First-principles data

Within BLYP, perovskite-type cadmium metagermanate is found to have a theoretical smallest direct gap of 1.065 eV. Within r2SCAN, D03-ordered triiron aluminide (-2.4% uniaxial strain along [111]) is found to have a magnetic moment of 1.84 μB/atom. In experiments on unstrained Fe3Al (Fm-3m), the saturation moment per atom is 1.3 μB. Within PBEsol, tetragonal Li2MgSiS4 in I-4 (+2% biaxial strain in the (001) plane) is found to have a theoretical band gap of 3.26 eV. triclinic Cu2InAlS2TeSe in P1 was studied in TPSSh, where its theoretical smallest direct gap equals 1.346 eV. Sn2PtS3Se3 in P3m1 (-0.5% uniaxial strain along [1-100]) was studied in HSE06+D3, where its theoretical band gap equals 0.99 eV. tetragonal RbSbV2O6 in I-42m was studied in PET-OMat-S (machine-learned potential), where its lowest optical phonon at the zone centre (negative if imaginary) equals -473.4 cm⁻¹. Within PBEsol, monoclinic La8Hg2Ag in C2/m is found to have a volume of 30.4 Å³/atom. thortveitite-type indium disilicate was studied in HSE06+BSE, where its refractive index at 589 nm with excitons equals 1.863. Within HSE06, orthorhombic MgCdZn2Te4 in Amm2 is found to have a lattice constant a of 4.459 Å, a lattice constant b of 8.908 Å, a lattice constant c of 12.75 Å, a density of 5.101 g/cm³ and a mean distance to the nearest neighbour of 2.709 Å. Within PBEsol, tetragonal Sr3Fe2O4Br2 in I4/mmm is found to have a transverse speed of sound in a polycrystal of 2.398 km/s and an elastic Debye temperature of 305.6 K. Within HSE06, PbRuO3 in P21/m is found to have an elastic Debye temperature of 277.8 K. Within r2SCAN, cubic ScNi4Zn in F-43m (+1.5% biaxial strain in the (001) plane) is found to have a theoretical band gap of 0.00 eV. orthorhombic In4GaB2P7 in Imm2 (+2% biaxial strain in the (010) plane) was studied in HSE12, where its onset of strong absorption (10 per μm) equals 2.872 eV, its reflectance at 589 nm equals 29.97 %, its refractive index at 589 nm equals 3.417, its extinction coefficient at 589 nm equals 0.087, its refractive index at 193 nm equals 2.080 and its extinction coefficient at 193 nm equals 2.945. Within LDA, W2CoAl3 in R-3m (+3% biaxial strain in the (0001) plane, other dimensions held) is found to have a density of states within about 0.2 eV of the Fermi level of 0.324 states/eV per atom. Within PBEsol, monoclinic CsRb3Cu2Sn2 in Pm is found to have a volume of 38.3 Å³/atom. Within PBEsol+SOC, U3O8 in P-62m (started as P-62m) (remark: doubtful) is found to have a largest spin moment on one atom of 0.442 μB, a largest orbital moment on one atom, in size of 0.617 μB and an energy relative to the Cmmm structure of -0.88 meV/atom.